tetragonal Ag2 In1 Sc3 [P4/mmm, #123] was studied in r2SCAN meta-GGA, where its K_0 equals 83 GPa.
Within DFT-LDA, Cr2Ir2Co2GaSi [P-4m2] is found to have a K_0 of 265 GPa.